Computed values

A (112̄0) slab of tantalum tungsten molybdenum phosphide TaWMo₂P₄ (space group P3m1) (4.8 Å thin film) was studied in PET-OMat-S (machine-learned potential), where its E_surf equals 2.09 J/m2.
A (001) slab of Fe-Al compound Fe₂Al (space group I4₁/amd) (22.3 Å thin film) was studied in GAM (remark: doubtful: it includes the strain energy of another functional's geometry), where its E_surf equals 2.40 J/m2.